* AuPd₅P [P4/mmm, No. 123]: DFT (r2SCAN) ρ × λ (worst axis) 19.1 ×10⁻¹⁶ Ω m²
* W₃V₂Nb₂ [C2/m, No. 12]: DFT (r2SCAN) ρ × λ (worst axis) 11.0 ×10⁻¹⁶ Ω m², transport spin polarization 20 %
* Ga₃Nb₂Sc₄N₃ [C2/c, No. 15]: DFT (r2SCAN) ρ × λ (worst axis) 158 ×10⁻¹⁶ Ω m²
* BiY₃As [Pnma, No. 62]: r2SCAN+rVV10 ρ × λ (worst axis) 82.4 ×10⁻¹⁶ Ω m²
* Sn₄AgRh₃Sr₂ [P4̄m2, No. 115]: DFT (r2SCAN) ρ × λ (worst axis) 35.2 ×10⁻¹⁶ Ω m²
* Co4Ni [Immm]: DFT (r2SCAN) ρ × λ (worst axis) 7.35 ×10⁻¹⁶ Ω m², transport spin polarization 55 %
* Pt₂Ti₂Sr [I4/mmm, No. 139]: DFT (r2SCAN) ρ × λ (worst axis) 23.3 ×10⁻¹⁶ Ω m²
* Mg5PtAu6 [Immm]: DFT (r2SCAN) ρ × λ (worst axis) 14.5 ×10⁻¹⁶ Ω m²
* In₂Zn₂Rh₃ [C2/m, No. 12]: DFT (r2SCAN) ρ × λ (worst axis) 18.2 ×10⁻¹⁶ Ω m²
* LaFe2Ga [Pmma]: DFT (r2SCAN) ρ × λ (worst axis) 23.8 ×10⁻¹⁶ Ω m², transport spin polarization 59 %
* Ga₃Ti₂Sc₄N₃ [C2/c, No. 15]: DFT (r2SCAN) ρ × λ (worst axis) 79.2 ×10⁻¹⁶ Ω m²
* CoGe₄ [P3₁21, No. 152]: DFT (r2SCAN) ρ × λ (worst axis) 87.9 ×10⁻¹⁶ Ω m²
* InZnRh [P6̄2m, No. 189]: DFT (r2SCAN) ρ × λ (worst axis) 13.2 ×10⁻¹⁶ Ω m²
* Cu4Si [Imma]: DFT (r2SCAN) ρ × λ (worst axis) 11.8 ×10⁻¹⁶ Ω m²
* Sn₃MgSr₃ [C2/m, No. 12]: DFT (r2SCAN) ρ × λ (worst axis) 310 ×10⁻¹⁶ Ω m²
* NiEuGe₃ [I4mm, No. 107]: DFT (r2SCAN) ρ × λ (worst axis) 33.7 ×10⁻¹⁶ Ω m²
* Co₃FeGe [Cmcm, No. 63]: DFT (r2SCAN) ρ × λ (worst axis) 17.4 ×10⁻¹⁶ Ω m², transport spin polarization 78 %
* Ag5Al3 [Fmm2]: DFT (r2SCAN) ρ × λ (worst axis) 11.7 ×10⁻¹⁶ Ω m²
* Ga₃Co₃V₂ [Immm, No. 71]: DFT (r2SCAN) ρ × λ (worst axis) 143 ×10⁻¹⁶ Ω m²
* Rh2PdSi2 [P4/mbm]: DFT (r2SCAN) ρ × λ (worst axis) 17.3 ×10⁻¹⁶ Ω m²
* AlAg₁₁Ca [C2/m, No. 12]: DFT (r2SCAN) ρ × λ (worst axis) 17.3 ×10⁻¹⁶ Ω m²
* Sn₄Zn₂Sr₃ [C2/m, No. 12]: DFT (r2SCAN) ρ × λ (worst axis) 133 ×10⁻¹⁶ Ω m²
* PtSbS [Pca2₁, No. 29]: DFT (r2SCAN) ρ × λ (worst axis) 66.5 ×10⁻¹⁶ Ω m²
* Hf3Ti2Al4 [C2/m]: DFT (r2SCAN) ρ × λ (worst axis) 37.9 ×10⁻¹⁶ Ω m²
* PdNi₂Y₂ [Immm, No. 71]: DFT (r2SCAN) ρ × λ (worst axis) 16.9 ×10⁻¹⁶ Ω m²
* Au₂LaAs₂ [I4/mmm, No. 139]: DFT (r2SCAN) ρ × λ (worst axis) 33.4 ×10⁻¹⁶ Ω m²
* SrCa2N [R-3m]: r2SCAN+rVV10 ρ × λ (worst axis) 109 ×10⁻¹⁶ Ω m²
* V4Ru5Ga [P4/mmm]: DFT (r2SCAN) ρ × λ (worst axis) 48.9 ×10⁻¹⁶ Ω m², transport spin polarization 17 %
* Ga₄Cu₉Sr [I4/mcm, No. 140]: DFT (r2SCAN) ρ × λ (worst axis) 15.3 ×10⁻¹⁶ Ω m²
* Ni₂SrAsN [Cmcm, No. 63]: DFT (r2SCAN) ρ × λ (worst axis) 45.7 ×10⁻¹⁶ Ω m²
* Cu₃YSi₂ [C2/m, No. 12]: DFT (r2SCAN) ρ × λ (worst axis) 26.2 ×10⁻¹⁶ Ω m²
* Ga₃Ir₂Sc₂Ge [Cm, No. 8]: DFT (r2SCAN) ρ × λ (worst axis) 19.4 ×10⁻¹⁶ Ω m²